Calculated properties

| Formula | Symmetry | Case | Theory | Remark | Result |
|---|---|---|---|---|---|
| SrMg4S2O3 | No. 8 | - | MACE-MPA-0 (machine-learned potential) | - | GH 19.70 GPa; Hill Young's modulus EH 53.55 GPa; highest Γ-point phonon frequency of the simulation cell 508.3 cm^-1; isotropic Poisson ratio (VRH) 0.359; polycrystalline longitudinal sound velocity 5.385 km/s; speed of sound (shear waves, polycrystal) 2.522 km/s |
| Mg6S5Se | C2/m | - | r2SCAN | doubtful | average electron effective mass 0.34 m_0 |
| CaZnLaAg | No. 99 | - | HSE06 | - | electronic density of states near the Fermi level (within about 0.2 eV) 0.559 states/eV per atom |
| Sr2AuN | No. 166 | - | HSE06 | - | enthalpy of formation -0.56 eV per atom |
| CoAu3 | P4/mmm | - | SCAN+rVV10 | not the ground state | net spin moment 0.54 μ_B/atom |
| NaHS (sodium sulfhydrate) | No. 160 | - | PET-OMAD-S (machine-learned potential) | - | cell volume per atom 16.6 Å3/atom |
| NaMgAsO4 | No. 82 | at 20 GPa | HSE06 | - | cell volume per atom 11.3 Å3/atom |
| ZrTiBSe | No. 187 | on the lattice of ZrTiCSe | r2SCAN | - | room-temperature resistivity 28.1 μΩ·cm |